Computed values

GGA-PBEsol gives a sheet of MoSSe (+3% biaxial strain in its plane) a hole conductivity effective mass (directional harmonic mean) of 2.409 m_0, an E(ε) − E(0) of 24.19 meV per atom and an average in-plane stress (tensile positive) of 4.247 N/m.

PET-MAD-S 1.6 (machine-learned potential) predicts that ordered AgI₀.₅Br₀.₅ [No. 129] has a volume of 26.9 A^3/atom.

PET-OMAD-S (machine-learned potential) predicts that Hg3Zn2CdS3Se3 [P31m] (remark: without LO-TO splitting) has a highest phonon wavenumber at q = 0 (without LO–TO splitting) of 294 1/cm.

GGA-PBEsol predicts that Al4P3Sb [Cm] (on the lattice of Ga4P3Sb) has a lowest optical-branch frequency at the BZ center (negative for an imaginary mode) of 61.29 1/cm.